Computed values

* Al(CH3)3 adsorbed on Al-terminated RuAl(100) precovered with 1.9 PF3 per nm², 1.07 nm² cell: optB88-vdW//rev-vdW-DF2 (remark: the same calculation in rev-vdW-DF2 missed its lab check on clean surfaces; an adsorbed state may be short-lived) adsorption energy (negative if bound) -1.77 eV, change in adsorption energy from the clean surface (positive if weaker) -0.30 eV
* α-AlF3(11-20), ligand transfer F* + AlCl(CH3)2 → Cl* + AlF(CH3)2, which hands Cl to a top Al atom (originally bonded to 5 F), 1.39 nm² cell: HSE06-D3(BJ)//r2SCAN+rVV10 (remark: r2SCAN+rVV10 missed its lab check on barriers; a higher saddle may lie on the way; a lower path may exist; a more strongly bound state lies off this path) overall barrier (largest rise from any state to a later one, desorption included) 2.00 eV